Simulation summary

Calculations on a short-circuited Pt(111)/wurtzite Al0.67Sc0.33N(0001)/Pt(111) capacitor (8 cation planes thick, ordered alloy with zigzag chains of the rarer cation, fcc Pt strained to fit the film, abrupt single-domain model, polarized from bottom to top, with one added H atom in the bottom electrode, one per 55 Å², neutral cell) with r2SCAN+rVV10 (remark: not checked against measurements) yield an uncorrected formation energy of the extra H referenced to H2 at 0 K of 0.26 eV, a Bader electron transfer ΔN (defect → bottom-electrode atoms) of -0.04, an electrons transferred from defect to top-electrode atoms (Bader) of -0.01, a Bader charge of the added H of -0.07 e and a depth of the added H past the electrode's first metal plane of 1.57 Å.

With r2SCAN-D4//ωB97X-D3(BJ), we obtain for gaseous HfH3 (name: hafnium trihydride) (remark: a ground state's spin is unsure) an adiabatic electron affinity EA_ad of 0.61 eV.

Calculations on Mo–O bond cleavage in MoO2(OH)-OMoO2OH (a cluster model of MoO3) by F⁻ in aqueous solution (extra explicit waters: 6, etchant: 1 M, path: new group binds to the metal first) with r2SCAN-D4/SMD//B3LYP-D4 (remark: this method missed its lab check; no saddle was found, so a constrained structure stands in for it; includes the metal's uptake of water; the metal may hold too few waters; forms with a further bridge, which can be much lower, were left out) yield a Gibbs free energy of TS2 (Mo–O bond cleavage) relative to the separated reactants at 25 °C of -44.2 kJ/mol.

Calculations on a Ga atom (bonded to 4 O; to 5 O without the defect; 2.38 Å from the defect) at an O vacancy holding one H (charge +1; as H on metal; the missing O was bonded to 2 In and 2 Ga; nearest metals Ga at 1.9 Å, In at 2.3 Å, Ga at 2.4 Å, In at 2.5 Å and Ga at 3.4 Å) in amorphous InGaO_x (In/Ga = 3/1) with HSE06 on r2SCAN geometries (remark: such values missed their lab check; a learned potential made the glass; the structure isn't a minimum in HSE06; includes a lasting rearrangement of the glass) yield a ⁷¹Ga quadrupolar coupling constant C_Q of 17.3 MHz.